Simulation summary

Compound, Symmetry, Functional, Result
NaLiCoF4, P4122, PBE+U, magnetization M 0.00 μB/atom
ordered In0.5GaAl0.5O3, "Cm, No. 8", SevenNet-l3i5 (machine-learned potential), Hill shear modulus 62.67 GPa; E_Hill 164.4 GPa; VRH Poisson's ratio 0.312; polycrystalline longitudinal elastic wave velocity vl 6.477 km/s; S-wave velocity of the polycrystalline material 3.386 km/s; Debye temperature from elastic constants 500.2 K